Calculated properties

| crystal | symmetry | case | functional | remark | result |
|---|---|---|---|---|---|
| additional Cl atom in a-Ru₃₇Ta₃₇N₂₆ | - | in one cell, at the most stable site, with nearby atoms Ru 2.40, Ta 2.47, Ru 2.55, Ta 2.76, Ta 2.86, Ta 3.07, Ta 3.13 Å away | r2SCAN meta-GGA | a most stable site has a host atom moved to another place, and a lower one may have been missed; a learned potential made the glass | Bader charge on Cl -0.71 e; Cl partial volume (approx.) 20.6 Å3; Δr_max over all host atoms (found for Ru) 1.91 Å |
| InAlP₂(P-4m2):C_P 6.25%, 1.4×10²¹ cm⁻³ | - | ordered alloy, periodically repeated neutral dopants, lattice constants fixed at the undoped r2SCAN values, no SOC | r2SCAN meta-GGA | the same calculation in HSE06 missed its lab check | calculated bandgap shift upon doping, measured between the host-like band edges -0.012 eV |
| CH₃ on Al₃Ti(110) with Al termination and an C precoverage of 10.7 per nm² | - | surface cell area 1.4 nm² | RPBE//rev-vdW-DF2 | the same calculation in rev-vdW-DF2 missed its lab check on clean surfaces; the surface itself rearranges; the layer rearranges into a lower form than its reference; the layer has a lower arrangement that the search missed; may include a further rebuilding of the surface | binding energy to the surface (negative if bound) -2.65 eV; shift in adsorption energy vs. the clean surface (positive if weaker) -1.04 eV |
| HfZrO4 | Pc | Mg on Hf's site next to interstitial H, polar orthorhombic phase, Hf and Zr in alternate (001) planes, charge 0, spin 1/2, about C1 symmetry, nucleus: O with 1 Hf at 2.00 Å, 1 Zr at 2.10 Å and 1 Mg at 2.13 Å, 2.65 Å from the atom with the most spin | DD-PBE0 on HSE06 geometries | this charge is never the stable one | ¹⁷O hyperfine coupling (Axx + Ayy + Azz)/3 -8.67 MHz; uniaxial hyperfine constant b of the oxygen-17 nucleus (A∥ = a + 2b) -8.82 MHz; nuclear quadrupole coupling constant of ¹⁷O -0.94 MHz; integrated spin magnetization in the atom's Voronoi volume 0.050 electrons |
| Ag/TiC(100) (single adatom, bare surface) | - | - | RPBE | the same calculation in r2SCAN+rVV10 missed its lab check on barriers | adatom migration barrier for hopping in the most favorable direction 0.226 eV |
| titanium monosilicide | Pnma, orthorhombic | Alᵢ migration, setting with b shortest and a longest | r2SCAN meta-GGA | - | local magnetic moment on Al in the transition state 0 μB; relaxation volume at the saddle point 25.8 Å3; d_min(Al-Si) at the TS 2.40 Å; d_min(Al-Ti) at the TS 2.58 Å |
| indium(III) arsenide | F4̄3m, cubic | under equibiaxial tensile strain in the (110) plane, relaxed along the normal | r2SCAN meta-GGA | not checked against measurements | ideal biaxial strength (first maximum of the true stress) 9.88 GPa; biaxial engineering strain at peak stress 18 %; ideal biaxial strength normalised to the biaxial modulus (σ_max/M) 0.087 |
| [Pd(C₂H₇NO)₂]2+ cation in aqueous media | - | square planar, singlet, ligand bound by 2 alcohol OH and 2 amine N, protonated at coordinated alcohol O ×2; ligand, in any protonation state: ethanolamine | B3LYP-D4/C-PCM with no outer waters | - | highest ν_harm 3735 cm⁻¹ |
| amorphous indium gallium oxide with an atomic In:Ga ratio of 3:1 | - | O atom (bonded to 4 In; 4.00 Å from the defect) at an O vacancy (charge +2; the missing O was bonded to 3 In and 1 Ga; nearest metals In at 1.9 Å, In at 2.2 Å, Ga at 2.4 Å, In at 2.6 Å and In at 3.3 Å) | LAK on r²SCAN geometries | such values missed their lab check; a learned potential made the glass; the sign means little, as η is near 1 | C_Q (e²qQ/h) of ¹⁷O -2.25 MHz |
| polar orthorhombic (Pca21) HfO2 with Gd on 6.25% of the cation sites and compensating vacancies on 1.56% of the O sites | - | (001) film at 0% biaxial strain, one quasi-random Hf30Gd2O63 cell, uniform polarization reversal with oxygen crossing the cation planes, through Pbcm | DFT-LDA | not checked against measurements | barrier height for polarization switching 160.4 meV per formula unit; energy of the switched state relative to the initial state, with the dopant sites unchanged 3.2 meV per formula unit; Psp (half the switching charge along c) 66.8 μC/cm2 |
| α-cristobalite SiO₂(101) with 4.9 single Si-OH groups per nm² | - | reaction O-Mn(EtCp)* + H2O → O-Mn(OH)* + EtCpH (co-reactant's ligand exchange; following O-H* + Mn(EtCp)2 → O-Mn(EtCp)* + EtCpH; the grafted Mn is bonded to one O and one OH of the surface), 1.63 nm² surface cell | ωB97M-V//r²SCAN+rVV10 | r2SCAN+rVV10 missed its lab check on barriers | activation barrier from the adsorbed state 0.92 eV; ΔE‡ measured from the infinitely separated reactants 0.12 eV; reverse barrier from the adsorbed products 0.74 eV; ΔE‡_overall, largest rise from any state to a subsequent one, desorption step included 1.00 eV |
| MoO₂Cl₂ on OH/H-terminated GaN(101̄0), one OH per top Ga and one H per top N | - | associative (non-dissociative) adsorption at 1.01 nm⁻² | r²SCAN+rVV10 | - | deformation energy of the substrate 0.57 eV; adsorbate deformation energy 1.13 eV; adsorbate-surface interaction energy E_int at the adsorbed geometry -3.38 eV; non-local van der Waals contribution to the adsorption energy -0.46 eV; ZPE change on adsorption 0.02 eV; maximum adsorbate vibrational wavenumber (harmonic approximation) 1020 cm⁻¹ |
| β-trisilicon tetranitride | - | Hᵢ–Mg(Si) pair, lowest-energy configuration for each charge state | HSE06 hybrid DFT | the pair may not be bound; not checked against measurements | (-1/-3) charge transition level above the VBM at -1.5% hydrostatic volume change 4.721 eV; (-1/-3) charge transition level above the VBM at +1.5% hydrostatic volume change 4.633 eV; Fermi level above EV at which the stable charge state changes between -1 and -3, with -2% biaxial strain in the (001) plane 4.806 eV; Fermi level above EV at which the stable charge state changes between -1 and -3, with +2% biaxial strain in the (001) plane 4.529 eV; CTL (-1/-3) from the valence band edge at -1% strain, [100] uniaxial loading, most favourable orientation 4.687 eV; CTL (-1/-3) from the valence band edge at +1% strain, [100] uniaxial loading, most favourable orientation 4.647 eV |
| Si(110) covered with hydrogen except at the reacting site | - | band of the symmetric Si-Cl stretch of Cl bonded to Si (mixed with the Si-Si stretch of Si bonded to three Cl and Si; the higher in wavenumber of 2 such; one mode per cell) at the reacting site after the step SiCl4(g) → SiCl3* + Cl* (at two bonded surface atoms (bare Si and bare Si)), cell area 1.3 nm² | r²SCAN+rVV10 | the product may have lower forms | average length of the stretching bonds 2.048 Å; longitudinal Cartesian force constant between the bonded atoms 14.5 eV/Å²; portion of the band attributable to the stated motion 53 % |
| AlI₄* → AlI₃* + I* step on the (101) face of Al/Cu-terminated θ-CuAl₂ | - | - | optB88-vdW//rev-vdW-DF2 | this method puts whole depositions too far uphill | energy change of the surface reaction, each species adsorbed on its own -0.86 eV |
| surface reaction Ir(cyclo[CH₂CHCHCHCHCH])_ads → Ir_ads + cyclo[CH₂CHCHCHCHCH]_ads on Ir(100) | - | - | RPBE//rev-vdW-DF2 | an earlier saddle may be higher | forward activation barrier from the adsorbed reactant 1.45 eV |